rev-vdW-DF2//r²SCAN+rVV10 run on clean Si(001)-2x1 surface whose first and second atomic layers are Ge, neutral Al atom on Si's site, A = 2.36 nm² per surface cell (remark: r2SCAN+rVV10 missed its lab check; includes a rearrangement of the surface) finished: ΔE_seg (L9 → L3, sub-dimer-row site), <0 favourable = -0.42 eV